InGaZnO4 (amorphous, low density, 4.75 g/cm³), O atom (of a hydroxyl; neighbours Ga at 1.87 Å (which has 4 O), Ga at 1.90 Å (4 O); H at 1.000 Å; 1.0 Å from the defect) at interstitial H (charge +1; as a hydroxyl; nearest metals Ga at 2.5 Å, Ga at 2.5 Å, Zn at 2.6 Å, In at 2.9 Å and In at 3.2 Å), 1 eV broadening, energy scale calibrated to ZnO's measured peak; r2SCAN with a full core hole (remark: not checked against measurements; a learned potential made the glass; the structure isn't a minimum in HSE06); peak cross-section of the O K-edge absorption (the only peak) 1.65 Mb
hydrogen interstitial (H_i) in amorphous In-Si oxide with In:Si = 14:1; DFT-r2SCAN (remark: a learned potential made the glass; probably too shallow; leaves out levels buried in the valence band); standard deviation over sites of the filled Kohn-Sham level of H (charge -1) 0.16 eV